tetragonal BaCu$_2$GaS$_4$(100) slab in I-42m, #121, 15.8 Å film
functional: r²SCAN+D3(BJ)-ATM+SOC
remark: doubtful: the cell's symmetry or starting geometry may have kept it from a lower structure
work function: 5.3 eV

AlB2-type niobium diboride in P6/mmm, #191
functional: PBEsol
density of states within about 0.4 eV of the Fermi level: 0.336 states/eV per atom

cubic indium digermanate, Sc$_\text{In}$, 1 in 8
functional: HSE06
calculated widest gap near the Fermi level: 3.332 eV
calculated gap between filled and empty levels: 3.332 eV
observed: undoped In2Ge2O7 (C2/m): band gap 4.43 eV

tetragonal ordered Sn$_{0.5}$Si$_{0.5}$C$_3$ in I-4, #82
functional: HSE06
onset of strong absorption (10 per μm): 4.505 eV
reflectance at 589 nm: 21.71 %
refractive index at 589 nm: 2.745
extinction coefficient at 589 nm: 0.000
refractive index at 193 nm: 3.494
extinction coefficient at 193 nm: 1.057

BaAg2GaGe in P4/nmm, neutral Ba vacancy, 30-atom cell, from the pure elements
functional: PBEsol
defect formation energy: 3.6 eV

tetragonal MgAg$_2$GeSe$_4$ in I-4, #82
functional: PBEsol
elastic constant C13: 48.31 GPa
elastic constant C33: 65.16 GPa
elastic constant C44: 19.23 GPa
Poisson's ratio (Hill average): 0.377
longitudinal speed of sound in a polycrystal: 3.775 km/s
transverse speed of sound in a polycrystal: 1.675 km/s

triclinic Ga$_8$Te$_2$Se$_5$S in P1, #1, Bi$_\text{Te}$ (site 2 of 2), 1 in 4
functional: rVV10
remark: doubtful: the moment doesn't fit the electron count, so bands are partly filled on this k-mesh
net spin moment of the cell: 0.556 μB
largest spin moment on one atom: 0.127 μB

MnFe2PdNi2, (110) film, about 7 Å thick (on the ordered crystal's own axes), with V for the outermost Mn
functional: r2SCAN
remark: doubtful
work function: 4.4 eV

rhombohedral Pd$_4$Ag in R-3m, #166
functional: r²SCAN+SOC
density of states within about 0.2 eV of the Fermi level: 1.498 states/eV per atom

hexagonal ScPtNiGa(10-10) slab in P6$_3$mc, #186, 10.8 Å film
functional: HSE06
work function: 3.8 eV

rhombohedral Sr$_2$CuSi in R3m, #160
functional: optB88-vdW
density of states within about 0.4 eV of the Fermi level: 0.619 states/eV per atom

CoNi2Sn4 in R-3m, Al substituting for Ni, 12.5% Al
functional: mTASK
density of states within about 0.4 eV of the Fermi level: 0.461 states/eV per atom

ScGaN2 in R-3m, (10-10) surface, 3.6 Å film
functional: PBEsol
ionization potential: 4.5 eV

monoclinic BaTiV$_2$O$_8$ in C2/m, #12
functional: HSE06
calculated widest gap near the Fermi level: 3.878 eV
calculated gap between filled and empty levels: 3.878 eV

trigonal Sr$_3$Pd$_4$Bi$_2$Sb$_2$ in P-3m1, #164
functional: PBEsol
lattice constant a: 4.754 Å
lattice constant c: 13.91 Å

β-wolfram, Pb$_\text{W}$ (12-fold site), 1 in 32
functional: HISS
density of states within about 0.4 eV of the Fermi level: 0.381 states/eV per atom